Computed values

Calculations on Sb_Sc in ScSi(010) (Sc termination, depth 2.6 Å) (axes c < a < b) with BEEF-vdW on rescaled rev-vdW-DF2 geometries (remark: the same calculation in rev-vdW-DF2 missed its lab check on pure metals) yield a reaction energy of Sb-for-Sc substitution by SbH3 gas, with 3/2 H2(g) and solid Sc as by-products of 1.76 eV and a segregation energy relative to the equivalent site 4.8 Å below the surface (negative if this site is favored) of -0.21 eV.

With rev-vdW-DF2, we obtain for the elementary step Rh(CH2CHCH2)3* + O* → Rh(CH2CHCH2)2* + CH2CHCH2O* on Rh(111) (remark: this method puts whole depositions too far uphill) a reaction energy with each species adsorbed separately of -1.26 eV.

With PBEsol on HSE06 geometries, we obtain for the vacancy–N complex (V(Mg)–N(O)) in periclase (magnesium monoxide) (charge -1, spin 1, about C2v symmetry, nucleus: O with 6 Mg at 2.10 to 2.11 Å, 5.93 Å from the atom with the most spin, mean of 2 alike) an isotropic hyperfine interaction with the oxygen-17 nucleus of -0.24 MHz, a ¹⁷O anisotropic HFCC A_aniso (A∥ = A_iso + 2A_aniso) of -0.37 MHz, an eQV_zz/h at the ¹⁷O nucleus of -0.18 MHz and a Voronoi spin population of the atom of 0.004 electrons.

With r2SCAN meta-GGA, we obtain for the vacancy–Ti complex (V(O)–Ti(Zr)) in monoclinic zirconium(IV) oxide [#14] (in its lowest form at each charge) (remark: not checked against measurements) a relaxation volume ΔV_rel of the 0 charge state of -4.0 Å^3.

With HSE06-D3//r²SCAN+rVV10, we obtain for MeOH adsorbed on bare amorphous Al2O3 (coverage 0.90 per nm², reacted: split into CH3O (on Al) and H (on O), 1 O-H bond opened) (remark: not checked against measurements; one small patch, and a learned potential made the glass; other products may be lower) a reactive chemisorption energy, gas-phase reference (negative = exothermic) of -2.15 eV.

Calculations on Si-H oxidation of SiH(OH)2-H by HO2⁻(aq) (3 further explicit waters, etchant at 1 mol/L, multistep oxidation) with DLPNO-CCSD(T)/CBS//B3LYP-D4 plus ωB97M-V/SMD solvation (remark: this method missed its lab check) yield an activation free energy at 25 °C (largest rise from the reactants or any earlier minimum) of 51.4 kJ mol⁻¹ and a log10 of the Eyring rate constant per bond (s⁻¹) at 25 °C and 1 M etchant of 3.8.

Calculations on a C atom (bonded to O and Mo; one of 5 alike) of intact adsorbed Mo(CO)6 on pristine monoclinic HfO2(001) (coverage 0.95 per nm²) with r²SCAN ΔSCF on r²SCAN+rVV10 geometries (remark: not checked against measurements; the surface is metastable, as it has a lower form; a bond of the surface opens) yield a core-level C 1s binding-energy shift relative to C bonded to O and Mo in gaseous hexacarbonylmolybdenum of -1.36 eV, an initial-state part of the C 1s shift (relative to C bonded to O and Mo in gaseous hexacarbonylmolybdenum) of -0.43 eV and a final-state (screening) part of the C 1s shift (relative to C bonded to O and Mo in gaseous hexacarbonylmolybdenum) of -0.93 eV.

Calculations on the removal of one surface atom as SiCl4(g) on α-quartz SiO2(0001) with 9.7 geminal silanols per nm², after replacing 6.3 OH per nm² by Cl (1.44 nm² cell) with rev-vdW-DF2//r²SCAN+rVV10 (remark: not checked against measurements; a rebuilt layer, which a real surface needn't reach; an upper bound) yield an E_removal (easiest site found, any ligands from the surface) of 1.61 eV.

Calculations on the gas-phase reaction HfCl3(OPh) → HfCl3 + OPh with a collision-limit estimate on ωB97M(2)//PBE0-D3(BJ) (remark: not checked against measurements) yield an upper limit of log10 k∞ (k∞ in s⁻¹) at 200 °C of -30.2, an upper limit of log10 k∞ (k∞ in s⁻¹) at 300 °C of -21.6 and an upper limit of log10 k∞ (k∞ in s⁻¹) at 400 °C of -15.6.

Calculations on the reaction Ir(CH2CHCHCH2)(Cp)* → Ir(CH2CHCHCH)(Cp)* + H* on Ir(100) with harmonic transition-state theory on RPBE//rev-vdW-DF2 (remark: the reactant is unbound in this method, so this means little) yield a base-10 logarithm of the forward reaction rate constant in s⁻¹ at 200 °C of 5.3, a base-10 logarithm of the forward reaction rate constant in s⁻¹ at 300 °C of 6.7 and a base-10 logarithm of the forward reaction rate constant in s⁻¹ at 400 °C of 7.7.

With r²SCAN with half a core hole, we obtain for an O atom (neighbours Ga at 1.75 Å (which has 3 O), Zn at 1.89 Å (4 O), Zn at 1.91 Å (4 O); 3.47 Å from the defect) at an O vacancy (charge +2; the missing O was bonded to 2 Ga and 1 Zn; nearest metals Zn at 2.0 Å, Ga at 2.2 Å, Ga at 2.9 Å, Zn at 3.3 Å and Ga at 3.5 Å) in gallium zinc oxide (amorphous, 1 Ga per 1 Zn) (remark: such values missed their lab check; a learned potential made the glass) a shift in the O K-edge absorption threshold with respect to the same atom without the defect of -0.50 eV and an O K-edge absorption centroid shift relative to the same atom without the defect of -0.04 eV.

With PBE0-D3(BJ)//ωB97X-D3(BJ), we obtain for the reactant complex of the gas-phase abstraction Mo(PhEt)2 + CH3 → Mo(cyclo[C(CH2CH2)CHCHCHCHCH])(PhEt) + CH4 (doublet; PhEt: ethylbenzene) (remark: not checked against measurements) an enthalpy relative to the separated reactants at 298 K of -5.5 kJ mol⁻¹.

Calculations on F on O's site next to interstitial H in HfSiO4 [I41/amd] (charge -1, spin 1/2, about C1 symmetry, nucleus: Hf with 7 O at 2.16 to 2.34 Å and 1 F at 2.26 Å, with the most spin) with PBEsol on HSE06 geometries (remark: this charge is never the stable one) yield a Voronoi spin population of the atom of 0.423 electrons.

Calculations on the reaction SiFCH3* → CH3* + SiF* on Ni/Si-terminated NiSi(010) (axes b < a < c) with optB88-vdW//rev-vdW-DF2 (remark: not checked against measurements) yield a reaction energy with each species adsorbed separately of -0.31 eV.

With RPBE//r²SCAN+rVV10, we obtain for the reaction O(surface) + 2 HBr(g) → 2 Br(surface) + H2O(g) on initially bare tetragonal SrTiO3(001), SrO-ended, after replacing 5.0 O per nm² by 2 Br each (1.21 nm² cell) (remark: not checked against measurements; a rebuilt layer, which a real surface needn't reach) a mean differential reaction energy over the range from zero to this coverage of -2.10 eV and a mean differential reaction energy over the coverage step from 2.5 per nm² to this coverage of -1.33 eV.

Calculations on a single Ti adatom on bare TiN(111), ending in Ti with RPBE (remark: the same calculation in r2SCAN+rVV10 missed its lab check on metal adatoms; the program warned about an electronic state; the slab's magnetism may be an artefact) yield an adatom adsorption energy, E_ads = E(slab+atom) − E(slab) − E(atom) of -4.193 eV.